{"formula": "interstitial oxygen near the interface between amorphous HfO2 and the underlying amorphous In3GaZn2O8", "case": "host: amorphous In3GaZn2O8, depth from interface 2: 4.3 Å, coordination at charge +2: 2 In + 2 Zn, at charge -2: 3 In + 1 Zn", "xc": "TASK", "remark": "one site in one model; shallow levels aren't counted; includes a wider rearrangement of the stack; the defect moves or rebonds away from this site; its depth differs with its charge", "preferred charge state for a Fermi level at the valence band top of amorphous In3GaZn2O8 [e]": 2, "q(E_F = E_CBM), a-In3GaZn2O8 [e]": -2}